- (1 0 0)-oriented monoclinic Sr4Cu2O7 surface (space group P21/c, No. 14): r2SCAN+rVV10 surface energy per unit area 0.81 J/m^2
- (1 1 6)-oriented tetragonal TaMn2Pd9 surface (space group I4/mmm, No. 139): r²SCAN surface energy per unit area 1.57 J/m^2
- (1 1 2)-oriented tetragonal CaTa2Al4 surface (space group I4/mmm, No. 139): r²SCAN surface energy per unit area 1.71 J/m^2
- (11-20)-oriented hexagonal Co3InSn2 surface (space group P6/mmm, No. 191): GGA-PBEsol surface energy per unit area 1.59 J/m^2
- Cu3SiSe4 (space group I-42m), (213) surface: r²SCAN surface energy per unit area 0.48 J/m^2
- (1 1 0)-oriented orthorhombic ScIn2 surface (space group Cmmm, No. 65): r²SCAN surface energy per unit area 1.05 J/m^2
- (1 0 -1)-oriented monoclinic Ho3Tm2S6 surface (space group C2/m, No. 12): r²SCAN surface energy per unit area 0.67 J/m^2
- (1 0 0)-oriented cubic CaY2O4 surface (space group Fd-3m, No. 227): r²SCAN (remark: may be polar) surface energy per unit area 1.60 J/m^2